Within r2SCAN, AgIr14Ta12 [Fmm2] is found to have a DOS within ~0.4 eV of EF of 0.649 states/eV per atom.
Within SevenNet-0 (machine-learned potential), CuHfIrSc [F-43m] is found to have an aggregate compressional wave velocity VP of 3.822 km/s, a transverse elastic wave velocity in the polycrystal of 1.193 km/s and a θD from the mean sound velocity of 156.6 K.
IrLaNi2 [R3m] was studied in PET-OMat-S (machine-learned potential), where its c44 equals 7.22 GPa and its Poisson's ratio (Voigt–Reuss–Hill average) equals 0.363.
Within HSE06, the neutral point defect Cd_i in B2Cd3O6 [P-1] (44-atom cell) is found to have a max. displacement of host atoms of 0.671 Å.
Within r2SCAN-L, the point defect Bi_Mg in Cd2HgMgS4 [Pm] (1 in 4) (remark: doubtful: it includes the strain energy of another functional's geometry) is found to have a substitutional energy of 3.79 eV.
The point defect Bi_Pb (site 2 of 3) in HgPb3Sn2Te6 [Pm] (1 in 6) was studied in r2SCAN, where its DOS within ~0.4 eV of EF equals 0.209 states/eV per atom.
The point defect Se_I (next to 2 In, 3 Rb and 1 Tl) in I4InRb2Tl [P2/m] (1 in 16) was studied in PBEsol, where its total spin magnetic moment of the cell equals 1 μB and its maximum atom-resolved spin moment equals 0.205 μB.
A (110)-oriented surface of Al5Co4Nb [P4/mmm] (4.0 Å film) was studied in PBEsol, where its vacuum work function equals 4.65 eV.
Within rVV10, InSb3S6 [P21/m] is found to have an average layer spacing d_avg of 11.06 Å.
Ni4AuAl3 [P4/mmm] was studied in r2SCAN+SOC, where its DOS within ~0.4 eV of EF equals 0.469 states/eV per atom.
Within r2SCAN+SOC, the (001) surface of WMo2Si6 [Fmmm] (20.3 Å film) is found to have a surface energy σ of 2.29 J m-2.
Within HSE06+D3(BJ), the point defect P_S (site 2 of 2) in Pt3S2Se2Te2 [P3m1] (1 in 8) is found to have a DOS within ~0.4 eV of EF of 0.146 states/eV per atom.
The neutral point defect I_i in I6NbV [P-31m] (24-atom cell) was studied in PBEsol+DMFT, where its maximum dynamically screened moment of a d shell in the paramagnetic state equals 2.874 μB and its largest instantaneous d-shell moment m_inst equals 3.086 μB.
Within PBEsol, a (10-10)-oriented surface of IrRu5 [P-62m] (12.1 Å film) is found to have a computed band gap Eg of 0.00 eV.
Within HSE06, a (110) thin film of Co5Pt4 (about 11 Å thick ({100} on the underlying cubic axes), with Ni for the outermost Co) is found to have a computed band gap Eg of 0.00 eV.
Within HSE06, a neutral Nb vacancy in Ta3Nb3Pt2 [R32] (32-atom cell, from the pure elements) (remark: doubtful: it includes the strain energy of another functional's geometry) is found to have a formation energy E_f of 2.61 eV.